With DFT-PBEsol, we obtain for BaAg2Si2 (I4/mmm) (remark: without LO-TO splitting) a maximum zone-center phonon frequency (no LO-TO splitting) of 348 1/cm.
Calculations on KICl2 (potassium dichloroiodate) (R-3m) with LDA (VWN) yield a calculated Eg of 2.08 eV.
With PET-OMAD-S (machine-learned potential), we obtain for SrPd2Sn2 (I4/mmm) a lowest zone-center optical phonon frequency (negative if imaginary) of -35.95 1/cm.
Calculations on In3AlSe6 (R3) with DFT-HSE06 yield a calculated Eg (direct) of 0.657 eV.
Calculations on Li3CeBi2 (P-3m1) (-1.5% (10-10) biaxial strain) with DFT (LDA) yield a net magnetic moment μ of 0.16 μB/atom.
With TASK, we obtain for Li2ThSnSe4 (P2/m) a calculated Eg (direct) of 1.926 eV.
Calculations on NaIn2Br3 (Immm) with DFT (LDA) yield a hole effective mass (harmonic mean over directions) of 0.560 m₀.
With DFT-HSE06, we obtain for Cu3Co4Ge2 (P-3m1) (remark: doubtful) a mean atomic volume of 13.0 Å³/atom.
With PET-OMAD-S (machine-learned potential), we obtain for chalcopyrite zinc silicon nitride an E_f of -0.93 eV atom⁻¹.
Calculations on FrKI2 (R-3m) (-1.5% biaxial strain in the (0001) plane) with DFT-r2SCAN yield a length of lattice vector a of 5.188 Å, a lattice parameter c of 26.88 Å, a D_calc of 4.103 g cm⁻³, a mean nearest-neighbour distance of 3.664 Å, a shortest K nearest-neighbour distance of 3.581 Å and a maximum distance from K to its first-shell neighbors of 3.581 Å.
With MS-PBEl, we obtain for Hf4Al2CF (P-3m1) a mean atomic volume of 16.7 Å³/atom.
With DFT-HSE06, we obtain for c-zirconia (remark: without LO-TO splitting) a maximum zone-center phonon frequency (no LO-TO splitting) of 580 1/cm. Experiment gives ZrO2 (monoclinic, P21/c) a highest zone-centre phonon of 757 cm⁻¹ (highest Raman-active mode, Raman spectroscopy).
With PBEsol+D3, we obtain for Zn4Se3Te (Cm) an E_f of -0.45 eV atom⁻¹.
With DFT-PBEsol, we obtain for CoRh2Pd (I-4m2) a N(E) within ~0.2 eV of EF of 1.599 states/eV per atom, an average band velocity magnitude at EF of 2.623 10⁵ m/s, a spin polarization near EF of -12.97 %, a VRH shear modulus G of 116.2 GPa, a Young's modulus (Voigt–Reuss–Hill average) of 300.3 GPa and an elastic constant C11 of 341.1 GPa.
With PBEsol+DMFT, we obtain for Cs2CoS2F (P-3m1) a max. long-lived d moment (PM state) of 0.035 μB and a largest instantaneous d-shell magnetic moment of 1.320 μB.
Calculations on corundum vanadium sesquioxide (-3% (10-10) biaxial strain) with MACE-MPA-0 (machine-learned potential) yield an energy relative to the unstrained structure of 14.35 meV atom⁻¹ and a ⟨σ∥⟩ (tension positive) of -7.289 GPa.